free-standing (101) slab of polar orthorhombic (Pca21) HfO2 with 8 cation layers, c as the polar axis, 3 surface oxygen exchanged one-for-one for NH on each side per 36 Å² cell by r2SCAN+rVV10 (remark: the same calculation in HSE06 missed its lab check; it may have no barrier to the lower form; sensitive to the arrangement of H; only metastable; the k-mesh can miss a band edge) → ionisation energy (from the bulk band edge, polarization's positive face) 4.97 eV, ionisation energy (from the bulk band edge, polarization's negative face) 6.82 eV